{"compound": "aluminum arsenide (AlAs)", "space_group": "P42/mnm, tetragonal", "observed": "AlAs (F-43m): cohesive energy = 3.78 eV per atom; AlAs (cubic, F-43m): density = 3.76 g/cm³ (300 K)", "method": "r²SCAN+rVV10", "theoretical density [g/cm³]": 3.56, "ΔE vs. competing phases [meV atom⁻¹]": 79, "E_coh [eV per atom]": 3.93}
{"compound": "B5CN4", "space_group": "I-4m2, tetragonal", "method": "r2SCAN meta-GGA", "theoretical density [g/cm³]": 3.35, "ΔE vs. competing phases [meV atom⁻¹]": 164, "E_coh [eV per atom]": 6.73, "density of states at the Fermi energy [per eV per atom]": 0.05}
{"compound": "Zn2TiNbO6", "space_group": "R-3, rhombohedral", "method": "r2SCAN meta-GGA", "theoretical density [g/cm³]": 4.76, "ΔE vs. competing phases [meV atom⁻¹]": 66, "E_coh [eV per atom]": 5.57}
{"compound": "ScMoN2", "space_group": "P63/mmc, hexagonal", "method": "DFT (PBEsol)", "theoretical density [g/cm³]": 6.87, "ΔE vs. competing phases [meV atom⁻¹]": 104, "density of states at the Fermi energy [per eV per atom]": 0.76}
{"compound": "D022 titanium trialuminide", "space_group": "I4/mmm, tetragonal", "observed": "density = 3.36 g/cm³", "method": "r2SCAN meta-GGA", "theoretical density [g/cm³]": 3.42, "ΔE vs. competing phases [meV atom⁻¹]": 9, "E_coh [eV per atom]": 4.30, "density of states at the Fermi energy [per eV per atom]": 0.39}
{"compound": "YMgGa", "space_group": "P63/mmc, hexagonal", "method": "r2SCAN meta-GGA", "theoretical density [g/cm³]": 4.48, "ΔE vs. competing phases [meV atom⁻¹]": 119, "E_coh [eV per atom]": 3.35, "density of states at the Fermi energy [per eV per atom]": 0.48}
{"compound": "CsBiSb", "space_group": "C2/m, monoclinic", "method": "r²SCAN+rVV10", "theoretical density [g/cm³]": 5.81, "E_coh [eV per atom]": 2.43}
{"compound": "Ge2B2O7", "space_group": "P-1, triclinic", "method": "r2SCAN meta-GGA", "theoretical density [g/cm³]": 4.67, "E_coh [eV per atom]": 5.68}
{"compound": "Co4Be17Al3", "space_group": "P-4m2, tetragonal", "method": "r2SCAN meta-GGA", "theoretical density [g/cm³]": 3.80, "ΔE vs. competing phases [meV atom⁻¹]": 5, "E_coh [eV per atom]": 4.21, "density of states at the Fermi energy [per eV per atom]": 0.17}
{"compound": "Li2Ca5MgSc4O11", "space_group": "R3m, rhombohedral", "method": "r2SCAN meta-GGA", "theoretical density [g/cm³]": 3.36, "ΔE vs. competing phases [meV atom⁻¹]": 137, "E_coh [eV per atom]": 5.69, "density of states at the Fermi energy [per eV per atom]": 0.26}
{"compound": "CdZn2As2", "space_group": "P42/nmc, tetragonal", "method": "r²SCAN+rVV10", "theoretical density [g/cm³]": 5.98, "ΔE vs. competing phases [meV atom⁻¹]": 4, "E_coh [eV per atom]": 2.34}
{"compound": "KNaMgBr2Cl2", "space_group": "Pnma, orthorhombic", "method": "r2SCAN meta-GGA", "theoretical density [g/cm³]": 2.32, "ΔE vs. competing phases [meV atom⁻¹]": 43, "E_coh [eV per atom]": 3.24}
{"compound": "HfZn2", "space_group": "P63/mmc", "method": "DFT (PBEsol)", "theoretical density [g/cm³]": 10.86, "density of states at the Fermi energy [per eV per atom]": 0.95}
{"compound": "Ba15SrBi8Al8O48", "space_group": "R3m", "method": "r2SCAN meta-GGA", "theoretical density [g/cm³]": 7.21, "ΔE vs. competing phases [meV atom⁻¹]": 122, "E_coh [eV per atom]": 5.06}
{"compound": "SnVF8", "space_group": "Pmna", "method": "r²SCAN+U+rVV10", "theoretical density [g/cm³]": 4.18, "ΔE vs. competing phases [meV atom⁻¹]": 26}
{"compound": "HgGaGeSi4As3", "space_group": "P1", "method": "r²SCAN+rVV10", "theoretical density [g/cm³]": 5.08, "ΔE vs. competing phases [meV atom⁻¹]": 83, "E_coh [eV per atom]": 3.68}
{"compound": "B9C2N9", "space_group": "R3m", "method": "r2SCAN meta-GGA", "theoretical density [g/cm³]": 3.50, "ΔE vs. competing phases [meV atom⁻¹]": 109, "E_coh [eV per atom]": 6.83}
{"compound": "K3C4S", "space_group": "P3m1, trigonal", "method": "r²SCAN+rVV10", "theoretical density [g/cm³]": 1.70, "ΔE vs. competing phases [meV atom⁻¹]": 27, "E_coh [eV per atom]": 5.06, "density of states at the Fermi energy [per eV per atom]": 0.18}
{"compound": "HfNb5AlSn", "space_group": "Pmm2, orthorhombic", "method": "r2SCAN meta-GGA", "theoretical density [g/cm³]": 8.85, "ΔE vs. competing phases [meV atom⁻¹]": 64, "E_coh [eV per atom]": 5.87, "density of states at the Fermi energy [per eV per atom]": 1.42}
{"compound": "CsNaSb", "space_group": "C2/m", "method": "r²SCAN+rVV10", "theoretical density [g/cm³]": 3.75, "ΔE vs. competing phases [meV atom⁻¹]": 77, "E_coh [eV per atom]": 2.08}
{"compound": "W2AlSi3", "space_group": "P4mm", "method": "r2SCAN meta-GGA", "theoretical density [g/cm³]": 9.59, "ΔE vs. competing phases [meV atom⁻¹]": 11, "E_coh [eV per atom]": 5.86, "density of states at the Fermi energy [per eV per atom]": 0.32}
{"compound": "C15 ZrV2", "space_group": "Fd-3m, cubic", "observed": "density = 6.4 g/cm³", "method": "r2SCAN meta-GGA", "theoretical density [g/cm³]": 6.28, "ΔE vs. competing phases [meV atom⁻¹]": 63, "E_coh [eV per atom]": 4.95, "density of states at the Fermi energy [per eV per atom]": 1.42}
{"compound": "CdIn", "space_group": "Cmcm, orthorhombic", "method": "r2SCAN meta-GGA", "theoretical density [g/cm³]": 7.83, "E_coh [eV per atom]": 1.73, "density of states at the Fermi energy [per eV per atom]": 0.37}
{"compound": "Na2PbNiO4", "space_group": "P2/m, monoclinic", "method": "r²SCAN+U", "theoretical density [g/cm³]": 6.56, "ΔE vs. competing phases [meV atom⁻¹]": 21}
{"compound": "LaPd4Au7Hg", "space_group": "Imm2, orthorhombic", "method": "r2SCAN meta-GGA", "theoretical density [g/cm³]": 14.69, "ΔE vs. competing phases [meV atom⁻¹]": 30, "E_coh [eV per atom]": 3.80, "density of states at the Fermi energy [per eV per atom]": 0.33}
{"compound": "ZnAlSbTe", "space_group": "R3m, rhombohedral", "method": "r²SCAN+rVV10", "theoretical density [g/cm³]": 4.95, "ΔE vs. competing phases [meV atom⁻¹]": 9, "E_coh [eV per atom]": 3.06}
{"compound": "KIn5Te6", "space_group": "P-3m1, trigonal", "method": "r²SCAN+rVV10", "theoretical density [g/cm³]": 6.18, "ΔE vs. competing phases [meV atom⁻¹]": 56, "E_coh [eV per atom]": 2.96, "density of states at the Fermi energy [per eV per atom]": 0.29}
{"compound": "tellurium dioxide (TeO2)", "space_group": "P3221, trigonal", "observed": "TeO2 (P41212): cohesive energy = 3.57 eV per atom (heats of formation); TeO2 (α (paratellurite), P41212): density = 6 g/cm³ (single crystal)", "method": "r2SCAN meta-GGA", "theoretical density [g/cm³]": 4.74, "ΔE vs. competing phases [meV atom⁻¹]": 138, "E_coh [eV per atom]": 3.57}
{"compound": "CaLu3CO3", "space_group": "Pmmm", "method": "r2SCAN meta-GGA", "theoretical density [g/cm³]": 9.56, "ΔE vs. competing phases [meV atom⁻¹]": 5, "E_coh [eV per atom]": 6.48, "density of states at the Fermi energy [per eV per atom]": 0.16}
{"compound": "diindium triselenide (In2Se3)", "space_group": "Pc, monoclinic", "observed": "In2Se3 (phase not stated): density = 5.67 g/cm³ (300 K), cohesive energy = 3.05 eV per atom (heats of formation)", "method": "r2SCAN meta-GGA", "theoretical density [g/cm³]": 5.66, "ΔE vs. competing phases [meV atom⁻¹]": 19, "E_coh [eV per atom]": 3.15}
{"compound": "LiLaPt2O4", "space_group": "P42/mmc, tetragonal", "method": "r2SCAN meta-GGA", "theoretical density [g/cm³]": 9.96, "ΔE vs. competing phases [meV atom⁻¹]": 57, "E_coh [eV per atom]": 5.37}
{"compound": "AcPaO4", "space_group": "R-3m, rhombohedral", "method": "r2SCAN meta-GGA", "theoretical density [g/cm³]": 9.69, "ΔE vs. competing phases [meV atom⁻¹]": -113, "E_coh [eV per atom]": 7.49}